DFT results

m-hafnium dioxide, N(i) defect, spin magnetic moments of 0 and 1 μB in charge states +3 and +2, respectively
functional: HISS
remark: the host also self-traps holes; such values missed their lab check
E_abs for hole photoemission to the valence band from q = +3 (vertical): 2.83 eV